DFT results

DFT-PBEsol run on Ca4Te3Se in Pm-3m, #221, S(Se), 1/4 substitution finished: ΔE_sub = 0.02 eV
DFT-PBE run on Ta7Nb in Im-3m, #229, Ti(Ta) (next to 8 Ta), 1/28 substitution finished: ΔE_sub = 0.13 eV
MACE-MPA-0 (machine-learned potential) run on HfSnSi2O8 in I-4m2, #119, Al(Si) (site 1 of 2), 1/6 substitution finished: ΔE_sub = 1.31 eV
DFT-PBEsol run on Ge4Si3C in R3m, #160, Ga(Si) (site 1 of 3), 1/12 substitution finished: ΔE_sub = -0.79 eV